First-principles data

[r2SCAN] AcCrO₄Br in C2/m: electric field gradient V_zz at Cr = 3.08 ×10²¹ V/m², Cr quadrupolar asymmetry parameter η_Q = 0.23, magnitude of the Cr quadrupole coupling constant = 11.2 MHz, highest zero-field quadrupole resonance frequency of the Cr nuclei = 5.64 MHz, electric field gradient V_zz at Ac = 2.52 ×10²¹ V/m², Ac quadrupolar asymmetry parameter η_Q = 0.34
[r2SCAN] Y₈CN₃S₄ in R-3m: electric field gradient V_zz at C = 0.24 ×10²¹ V/m², C quadrupolar asymmetry parameter η_Q = 0.00, electric field gradient V_zz at N = -0.34 ×10²¹ V/m², N quadrupolar asymmetry parameter η_Q = 0.33, magnitude of the N quadrupole coupling constant = 0.166 MHz, highest zero-field quadrupole resonance frequency of the N nuclei = 0.139 MHz
[r2SCAN] Ti₆CrFe₅ in Immm: electric field gradient V_zz at Cr = -0.45 ×10²¹ V/m², Cr quadrupolar asymmetry parameter η_Q = 0.80, magnitude of the Cr quadrupole coupling constant = 1.64 MHz, highest zero-field quadrupole resonance frequency of the Cr nuclei = 0.903 MHz
[r2SCAN] Mn₅Ge₃B in P6₃/mcm: electric field gradient V_zz at Ge = -9.32 ×10²¹ V/m², Ge quadrupolar asymmetry parameter η_Q = 0.81, magnitude of the Ge quadrupole coupling constant = 44.2 MHz, highest zero-field quadrupole resonance frequency of the Ge nuclei = 6.96 MHz, electric field gradient V_zz at B = 0.40 ×10²¹ V/m², B quadrupolar asymmetry parameter η_Q = 0.00
[r2SCAN+rVV10] Cs₂RhO₃ in Cmcm: electric field gradient V_zz at Rh = -27.1 ×10²¹ V/m², Rh quadrupolar asymmetry parameter η_Q = 0.45
[r2SCAN] W₂Rh₄Pt₃ in C2/m: electric field gradient V_zz at W = 5.78 ×10²¹ V/m², W quadrupolar asymmetry parameter η_Q = 0.34
[r2SCAN] Sc₃CoSn₂ in Pnma: electric field gradient V_zz at Co = 8.33 ×10²¹ V/m², Co quadrupolar asymmetry parameter η_Q = 0.20, magnitude of the Co quadrupole coupling constant = 84.6 MHz, highest zero-field quadrupole resonance frequency of the Co nuclei = 18.1 MHz
[r2SCAN] VMnRh₆ in P4/mmm: electric field gradient V_zz at V = -0.40 ×10²¹ V/m², V quadrupolar asymmetry parameter η_Q = 0.00, magnitude of the V quadrupole coupling constant = 0.501 MHz, highest zero-field quadrupole resonance frequency of the V nuclei = 0.107 MHz, electric field gradient V_zz at Mn = 0.13 ×10²¹ V/m², Mn quadrupolar asymmetry parameter η_Q = 0.00
[r2SCAN+rVV10] WSe₄At in P-1: electric field gradient V_zz at W = -9.74 ×10²¹ V/m², W quadrupolar asymmetry parameter η_Q = 0.90, electric field gradient V_zz at At = 110 ×10²¹ V/m², At quadrupolar asymmetry parameter η_Q = 0.48
[r2SCAN] Ca₂AgGe₂Si in Fmmm: electric field gradient V_zz at Ag = 12.3 ×10²¹ V/m², Ag quadrupolar asymmetry parameter η_Q = 0.22, electric field gradient V_zz at Ge = 4.59 ×10²¹ V/m², Ge quadrupolar asymmetry parameter η_Q = 0.06, magnitude of the Ge quadrupole coupling constant = 21.8 MHz, highest zero-field quadrupole resonance frequency of the Ge nuclei = 3.62 MHz
[r2SCAN+rVV10] Rb₆ScS₄ in P6₃mc: electric field gradient V_zz at Sc = -0.12 ×10²¹ V/m², Sc quadrupolar asymmetry parameter η_Q = 0.00, magnitude of the Sc quadrupole coupling constant = 0.644 MHz, highest zero-field quadrupole resonance frequency of the Sc nuclei = 0.138 MHz
[r2SCAN+rVV10] NaPb₂LaS₄ in I4/mmm: electric field gradient V_zz at La = -3.50 ×10²¹ V/m², La quadrupolar asymmetry parameter η_Q = 0.00, magnitude of the La quadrupole coupling constant = 17.4 MHz, highest zero-field quadrupole resonance frequency of the La nuclei = 3.73 MHz
[r2SCAN] Ca₂AgIn₇ in P-4m2: electric field gradient V_zz at Ca = 1.01 ×10²¹ V/m², Ca quadrupolar asymmetry parameter η_Q = 0.70, magnitude of the Ca quadrupole coupling constant = 0.998 MHz, highest zero-field quadrupole resonance frequency of the Ca nuclei = 0.203 MHz, electric field gradient V_zz at Ag = -4.24 ×10²¹ V/m², Ag quadrupolar asymmetry parameter η_Q = 0.00
[r2SCAN+U] MgV4O10 in Pm: electric field gradient V_zz at Mg = 0.88 ×10²¹ V/m², Mg quadrupolar asymmetry parameter η_Q = 0.49, magnitude of the Mg quadrupole coupling constant = 4.22 MHz, highest zero-field quadrupole resonance frequency of the Mg nuclei = 1.21 MHz
[r2SCAN] Cr₂Mn₂Fe₂GeSi in P-4m2: electric field gradient V_zz at Mn = 1.97 ×10²¹ V/m², Mn quadrupolar asymmetry parameter η_Q = 0.49, magnitude of the Mn quadrupole coupling constant = 15.7 MHz, highest zero-field quadrupole resonance frequency of the Mn nuclei = 4.52 MHz, electric field gradient V_zz at Fe = 6.14 ×10²¹ V/m², Fe quadrupolar asymmetry parameter η_Q = 0.28
[r2SCAN] La8CoGa2 in C2/m: electric field gradient V_zz at Co = -0.79 ×10²¹ V/m², Co quadrupolar asymmetry parameter η_Q = 0.94, magnitude of the Co quadrupole coupling constant = 8.02 MHz, highest zero-field quadrupole resonance frequency of the Co nuclei = 1.56 MHz, electric field gradient V_zz at Ga = -3.00 ×10²¹ V/m², Ga quadrupolar asymmetry parameter η_Q = 0.65
[r2SCAN] CaRh₆Sn₃Si in P-6m2: electric field gradient V_zz at Ca = -1.02 ×10²¹ V/m², Ca quadrupolar asymmetry parameter η_Q = 0.00, magnitude of the Ca quadrupole coupling constant = 1.01 MHz, highest zero-field quadrupole resonance frequency of the Ca nuclei = 0.216 MHz, electric field gradient V_zz at Sn = 12.8 ×10²¹ V/m², Sn quadrupolar asymmetry parameter η_Q = 0.62
[r2SCAN+rVV10] FrTaCl₆ in C2/c: electric field gradient V_zz at Fr = -1.74 ×10²¹ V/m², Fr quadrupolar asymmetry parameter η_Q = 0.84, electric field gradient V_zz at Ta = -1.40 ×10²¹ V/m², Ta quadrupolar asymmetry parameter η_Q = 0.55, magnitude of the Ta quadrupole coupling constant = 107 MHz, highest zero-field quadrupole resonance frequency of the Ta nuclei = 22.3 MHz
[r2SCAN] CsUBS₄ in P2₁/m: electric field gradient V_zz at Cs = 7.53 ×10²¹ V/m², Cs quadrupolar asymmetry parameter η_Q = 0.02, magnitude of the Cs quadrupole coupling constant = 0.625 MHz, highest zero-field quadrupole resonance frequency of the Cs nuclei = 0.134 MHz, electric field gradient V_zz at B = 0.23 ×10²¹ V/m², B quadrupolar asymmetry parameter η_Q = 0.10
[r2SCAN+rVV10] C10H22O2Sn in P-1: electric field gradient V_zz at Sn = -26.8 ×10²¹ V/m², Sn quadrupolar asymmetry parameter η_Q = 0.19
[r2SCAN] LaTeO₄F in C2/m: electric field gradient V_zz at F = 2.03 ×10²¹ V/m², F quadrupolar asymmetry parameter η_Q = 0.55
[r2SCAN] Y₃NiAl₂ in Pnma: electric field gradient V_zz at Ni = 6.72 ×10²¹ V/m², Ni quadrupolar asymmetry parameter η_Q = 0.57, magnitude of the Ni quadrupole coupling constant = 26.3 MHz, highest zero-field quadrupole resonance frequency of the Ni nuclei = 13.9 MHz
[r2SCAN] Ti₄Pd₄Zn in I4/mmm: electric field gradient V_zz at Ti = 0.28 ×10²¹ V/m², Ti quadrupolar asymmetry parameter η_Q = 0.67, magnitude of the Ti quadrupole coupling constant = 1.65 MHz, highest zero-field quadrupole resonance frequency of the Ti nuclei = 0.336 MHz, electric field gradient V_zz at Pd = 2.88 ×10²¹ V/m², Pd quadrupolar asymmetry parameter η_Q = 0.27
[r2SCAN+U+rVV10] MnSeO4·5H2O in P-1: electric field gradient V_zz at Se = 1.29 ×10²¹ V/m², Se quadrupolar asymmetry parameter η_Q = 0.92